Simulation summary

monoclinic zirconium(IV) oxide, oxygen-site vacancy neighboring a zirconium-site vacancy (V_O–V_Zr), charge -2, on the O site with 3 Zr at 2.05 to 2.16 Å, atom: Zr with 7 O at 1.94 to 2.36 Å, 3.9 Å from the defect | HSE06 ΔSCF on r²SCAN geometries (remark: such values missed their lab check, which had only other elements) | core-level Zr 3d binding-energy shift (relative to the perfect crystal): -0.74 eV